When Ce<sub>2</sub>N<sub>2</sub>Se [No. 164] (under biaxial strain of -3% in the (0001) plane) is calculated with HSE, the computed minimum direct band gap is 1.991 eV, the energy relative to the unstrained structure is 25.30 meV atom⁻¹ and the average in-plane stress (tensile positive) is -7.965 GPa.

We ran HSE on wurtsalt ZnZrN<sub>2</sub> (P = 5 GPa) and found that its computed minimum direct band gap is 3.910 eV.

We ran rVV10 on CsLiCdO<sub>2</sub> [No. 12] and found that its computed minimum direct band gap is 1.668 eV.

When AgAl<sub>3</sub>As<sub>2</sub>Te<sub>2</sub> [No. 115] (under biaxial strain of +0.8% in the (100) plane) is calculated with PBEsol+D3(BJ), the computed minimum direct band gap is 0.770 eV.

When CaMg<sub>2</sub>Bi<sub>2</sub> [No. 164] (under biaxial strain of -0.75% in the (0001) plane) is calculated with SCAN0, the computed minimum direct band gap is 1.852 eV.

We ran LDA on Ag₂BeSiTe₄ [I-42m] (remark: doubtful: the gap is so narrow that the bands may be crossed or inverted) and found that its computed minimum direct band gap is 0.059 eV.

We ran HSE on SeO<sub>2</sub> [No. 19] and found that its computed minimum direct band gap is 4.781 eV.

We ran DD-RSH-CAM on Be<sub>2</sub>Mg<sub>2</sub>OTe<sub>3</sub> [No. 115] and found that its computed minimum direct band gap is 2.171 eV.

We ran HSE on Ag3VSSe3 [R3m] and found that its computed minimum direct band gap is 1.780 eV.

When ordered Sn<sub>0.25</sub>Si<sub>0.75</sub> [No. 156] is calculated with HISS+SOC (remark: doubtful), the computed minimum direct band gap is 0.333 eV.

When KCdSbCl<sub>6</sub> [No. 149] (under biaxial strain of -3% in the (0001) plane) is calculated with HSE, the computed minimum direct band gap is 4.366 eV, the energy relative to the unstrained structure is 6.166 meV atom⁻¹ and the average in-plane stress (tensile positive) is -1.021 GPa.

We ran B3PW91 on BeSe [No. 164] and found that its computed minimum direct band gap is 5.570 eV. Experiment gives BeSe (zincblende, F-43m) a smallest direct gap of 5.5 eV (direct gap at zone centre).

We ran PBEsol+SOC on A-type Y<sub>2</sub>O<sub>3</sub> [No. 164] (P = 8 GPa) and found that its computed minimum direct band gap is 4.697 eV. When Y2O3 (cubic, Ia-3) at ambient pressure is measured, the band gap is 5.6 eV.

When MgIn2SnAs4 [I-42m] (at 1 GPa) is calculated with PBE0+SOC, the computed minimum direct band gap is 1.440 eV.

When InGa<sub>3</sub>P<sub>3</sub>As [No. 8] is calculated with r²SCAN, the computed minimum direct band gap is 1.389 eV.

We ran HSE12s on PbBiO2Br [I4mm] and found that its computed minimum direct band gap is 2.981 eV. Experiment gives PbBiO2Br (I4/mmm) a band gap of 2.47 eV.